First-principles data

When hexagonal CsYS$_2$ (space group P6$_3$/mmc) is calculated with DFT (r2SCAN), the lowest q = 0 optical phonon frequency ν$_{opt}$ (minus sign if imaginary) is 44.67 cm^-1. We ran MACE-MPA-0 (machine-learned potential) on cubic Ta$_3$Ir (space group Pm$\bar{3}$n) and found that its longitudinal sound velocity v$_l$ (polycrystalline) is 5.047 km s⁻¹, its transverse elastic wave velocity in the polycrystal is 2.324 km s⁻¹ and its Debye temperature from elastic constants is 303.2 K. We ran DFT (r2SCAN) on half-Heusler TiIrSb (under uniaxial strain of +2.4% in the [110] direction, other dimensions fixed) and found that its average nearest-neighbor distance ⟨d$_{NN}$⟩ is 2.662 Å, its shortest center-to-vertex distance in the Ti coordination polyhedron is 2.657 Å and its largest Ti–ligand distance in the first coordination shell is 2.703 Å. When hexagonal carborundum (SiC) (space group P$\bar{6}$m2) (under 2 GPa pressure) is calculated with r2SCAN0, the computed band-gap energy is 3.20 eV. As measured, SiC (phase not stated) at ambient pressure has a band gap of 2.3 eV (298 K, one of two polymorphs). We ran DFT (LDA) on trigonal ordered AlP$_{0.5}$As$_{0.5}$ (space group P3m1) (under 2 GPa pressure) and found that its computed smallest direct gap is 1.909 eV. When trigonal ordered In$_{0.5}$Al$_{2.5}$N$_2$P (space group P3m1) is calculated with DFT (r2SCAN), the DOS near E$_F$ (about ±0.4 eV) is 0.110 states/eV per atom. We ran HSE06+D3 on tetragonal ordered BeSe$_{0.25}$S$_{0.75}$ (space group I4mm) and found that its volume is 16.7 Å³/atom. We ran DFT (r2SCAN) on rhombohedral LaMgAuAg (space group R3m) and found that its phonon-limited basal-plane resistivity at 300 K is 18.07 μΩ·cm, its ρ$_{ph}$(300 K) along c is 41.74 μΩ·cm, its electron-phonon coupling constant λ is 0.467 and its average distance an electron travels between collisions at 300 K is 5.857 nm. When SrMg2N2 (space group P-3m1) (+2% biaxial strain in the (0001) plane, other dimensions held) is calculated with vdW-DF, the strain energy per atom is 7.651 meV/atom and the average in-plane stress (σ$_{xx}$ + σ$_{yy}$)/2 (tensile > 0) is 3.841 GPa. We ran DFT-PBEsol on tetragonal Zr$_6$CB$_5$ (space group P4/mmm) (lattice parameters set to Zr$_6$CN$_5$ values) and found that its DOS near E$_F$ (about ±0.4 eV) is 0.471 states/eV per atom. We ran r2SCAN+D3(BJ) on trigonal ordered Hf$_{0.5}$Zr$_{0.5}$S$_{1.5}$Te$_{0.5}$ (space group P3m1) and found that its ΔH$_f$ is -1.65 eV atom⁻¹. When monoclinic ordered BaMg$_{0.5}$Cd$_{0.5}$ZnSe$_3$ (space group C2/m) is calculated with DFT (r2SCAN), the shortest center-to-vertex distance in the Zn coordination polyhedron is 2.435 Å and the largest Zn–ligand distance in the first coordination shell is 2.513 Å. When hexagonal ZnMoN$_2$ (space group P6$_3$mc) ((10$\bar{1}$0)-plane biaxial strain: +2%) is calculated with r2SCAN+rVV10, the computed band-gap energy is 0.00 eV. We ran DFT-PBEsol on tetragonal TiIrPt$_2$ (space group P4/mmm) (remark: without LO-TO splitting) and found that its highest-frequency Γ mode without LO–TO splitting is 208 cm^-1. We ran DFT-PBEsol on tetragonal FeAu$_3$ (space group I4/mmm) and found that its longitudinal sound velocity v$_l$ (polycrystalline) is 3.569 km s⁻¹, its transverse elastic wave velocity in the polycrystal is 1.381 km s⁻¹ and its Debye temperature from elastic constants is 185.5 K. We ran AM05 on Mg4Au4Al3Ga (space group P-43m) and found that its DOS near E$_F$ (about ±0.4 eV) is 0.375 states/eV per atom.